First-principles data

CaZrN2 in R-3m
functional: r²SCAN + spin-orbit coupling
VB spin splitting: 0.00 meV
VB spin-splitting coefficient α: 0.00 eV Å
spin-splitting energy ΔE (CB): 0.00 meV
conduction band spin splitting parameter α$_c$: 0.00 eV Å

Sillén-type BaBiO2Br in Cmcm
functional: r²SCAN shifted to the HSE06 gap + spin-orbit coupling
long-wavelength refractive index: 2.03
electronic part of the relative permittivity (ε$_{el}$): 4.13
optical constant n at 589 nm: 2.09
zero-frequency electronic birefringence Δn(0): 0.138
birefringence at a wavelength of 589 nm: 0.156
Abbe value: 23

Cr$_3$Ir in Pm$\bar{3}$n
functional: r2SCAN
calculated electronic band gap E$_g$ with SOC included: 0.00 eV
measured: band gap = 0 eV (a metal, no gap)

CaLa$_2$Pd$_9$ in R$\bar{3}$m
functional: r2SCAN
density of states at the Fermi level: 0.45 per eV per atom

KPt$_2$Pb$_2$ in C2/m
functional: r2SCAN
average K Bader charge: 0.79 e
average Pt Bader charge: -0.77 e
average Pb Bader charge: 0.38 e

La4Sb2AsS in P2/m, 121Sb Mössbauer spectrum
functional: r²SCAN+rVV10
mean IS (vs. InSb): 1.10 mm/s

Sr$_2$CaSe$_3$ in Immm
functional: r²SCAN+rVV10
VB1–VB2 splitting: 0.00 eV

Fr2ThO3 in C2/m
functional: r2SCAN
first-neighbor distance r(Th–O): 2.36 Å
first-neighbor distance r(Fr–O): 2.89 Å

Ba$_3$CdRuO$_6$ in R$\bar{3}$c
functional: r²SCAN shifted to the HSE06 gap
long-wavelength refractive index: 2.22
electronic part of the relative permittivity (ε$_{el}$): 4.91
optical constant n at 589 nm: 2.88
zero-frequency electronic birefringence Δn(0): 0.293
birefringence at a wavelength of 589 nm: 1.367
threshold energy for direct absorption of 1 per micrometer: 1.90 eV

La$_2$YNi in Pnma
functional: r2SCAN
worst-axis ρ$_{0λ}$: 29.9 ×10⁻¹⁶ Ω m²
current spin polarization: 5 %

ZnGa$_2$S$_4$ in R$\bar{3}$m
functional: r²SCAN+rVV10
first-neighbor distance r(Ga–S): 2.19 Å
first-neighbor distance r(Zn–S): 2.48 Å

Y$_8$Pt$_3$Se$_4$S in R$\bar{3}$m
functional: r2SCAN
first-neighbor distance r(Y–Pt): 2.81 Å
first-neighbor distance r(Y–S): 2.86 Å
first-neighbor distance r(Y–Se): 2.93 Å

Y$_4$Rh$_3$Si in Pmm2
functional: r2SCAN
σ$_{abs}$/V for a small spherical nanoparticle in water at λ = 400–700 nm: 16 μm²/μm³
σ$_{abs}$/V for a small spherical nanoparticle in water at λ = 700–1350 nm: 4.3 μm²/μm³

Fr3HI2 in P-3m1
functional: r²SCAN+rVV10
average Fr Bader charge: 0.80 e
average H Bader charge: -0.77 e
average I Bader charge: -0.81 e

Ba$_2$Pt$_3$InGa$_4$ in P$\bar{4}$m2
functional: r2SCAN
plasma energy: 4.07 eV
v$_F$,rms: 4.93 ×10⁵ m/s
electrical resistivity times electron MFP: 15.2 ×10⁻¹⁶ Ω m²
lowest free-carrier plasma energy: 2.58 eV
maximum plasma frequency: 4.63 eV
resistivity scaling figure of merit ρλ for the best axis: 11.9 ×10⁻¹⁶ Ω m²

Ti$_3$Rh$_4$Zn in R$\bar{3}$m
functional: r2SCAN
avg. Im ε$_{inter}$ for λ from 800 to 2500 nm: 24